## YPd$_2$Zn$_4$ (#136), (100)-oriented surface, 7.3 Å film
r2SCAN results
remark: doubtful
density of states within about 0.2 eV of the Fermi energy: 0.555 states/eV per atom